compound  symmetry  case  functional  result
La$_2$SrO$_4$  Pnma  -  DFT (r2SCAN)  volumetric mass density 6.11 g/cm^3; decomposition energy ΔE$_d$ (compound minus competing phases) 43 meV/atom; cohesive energy E$_c$ 6.44 eV per atom
Fe4CoAlSi4  R3m  -  DFT (PBEsol)  heat of formation -0.61 eV per atom
SnV6O12  R-3  -  DFT (r2SCAN)  shear modulus 66 GPa; elastic modulus (E) 179 GPa
calcium-ferrite-type CaGa2O4  Pnma  carriers: electrons  hybrid DFT (HSE06)  smallest HSE06-calculated vertical energy difference between the electron band and the next band near the CB edge 1.36 eV; min[E$_{CB2}$(k) − E$_{CB1}$(k)] for k near the CBM (HSE06, up to 5 eV) 1.36 eV
Ag$_2$CaSi$_2$(110) surface  I4/mmm  -  DFT (r2SCAN)  surface energy per unit area 1.05 J m-2
ordered Ba$_{2.5}$Ca$_{0.5}$GaN$_3$  P1  -  DFT (r2SCAN)  average volume per atom 22.1 Å^3/atom
Re$_2$Mo$_2$N  R-3m  -  vdW-DF-cx  volumetric mass density 14.83 g/cm^3; decomposition energy ΔE$_d$ (compound minus competing phases) 59 meV/atom; DOS at the Fermi level 0.57 per eV per atom
RbLuYSbO6  C2  -  DFT (r2SCAN)  shear modulus 36 GPa; elastic modulus (E) 92 GPa
TaAu$_3$Te$_4$  P-43m  temperature: 300, bands: hse06, carriers: holes, doping: 19  strained cells' levels (r2SCAN, without spin-orbit coupling)  hole deformation potential 1.5 eV
SnNa$_4$P$_6$O$_{18}$  P1  -  r2SCAN+rVV10  shear modulus 27 GPa; elastic modulus (E) 68 GPa
Mg4B6O12Te  I-43m  -  DFT (r2SCAN)  bulk modulus K 173 GPa
rhombohedral PtOs3YbSb12  R-3  (12-32) facet  DFT (r2SCAN)  surface energy per unit area 1.08 J m-2
Cu$_2$GeO$_3$  Cm  -  hybrid DFT (HSE06)  calculated minimum direct band gap 1.88 eV; volumetric mass density 6.24 g/cm^3; decomposition energy ΔE$_d$ (compound minus competing phases) 48 meV/atom
Mo$_3$MnZnO$_8$  P6$_3$mc  -  r2SCAN+U  total magnetic moment per atom 0.00 μB per atom
Sr6Y2ZrN6  P-31m  -  DFT (r2SCAN)  volumetric mass density 4.56 g/cm^3; decomposition energy ΔE$_d$ (compound minus competing phases) 72 meV/atom; cohesive energy E$_c$ 4.70 eV per atom; DOS at the Fermi level 0.26 per eV per atom
Sr$_5$As$_2$O$_2$  Ima2  -  r2SCANh  total magnetic moment per atom 0.00 μB per atom
Zr$_4$ScB$_6$C$_2$  R-3m  -  DFT (r2SCAN)  total magnetic moment per atom 0.00 μB per atom
Ca$_2$O$_2$F$_2$  P-3m1  -  hybrid DFT (HSE06)  calculated E$_g$ 5.56 eV
CaNaAt$_3$  R3c  -  DFT (r2SCAN)  total magnetic moment per atom 0.00 μB per atom
HAsTeO$_5$  P2$_1$/c  -  HSE06+D3  calculated E$_g$ 5.04 eV
Zr$_4$B$_6$S  P6$_3$/mmc  -  DFT (r2SCAN)  intrinsic resistivity at 300 K 9.8 μΩ cm
LiO  C2/m  -  DFT (r2SCAN)  largest local moment 0.90 μB; saturation magnetization 0.62 T; magnetic energy difference ΔE = E$_{other}$ − E$_{FM}$ (lowest-energy other order) 9 meV per magnetic atom
SrCuBS4  I4/mcm  -  DFT (r2SCAN)  total magnetic moment per atom 0.00 μB per atom
Si$_2$O$_3$Se  Ima2  -  an optimally tuned hybrid (PBE-based, with a spin-orbit correction)  calculated difference between the minimum direct gap and the fundamental gap with the optimally tuned hybrid functional 0.00 eV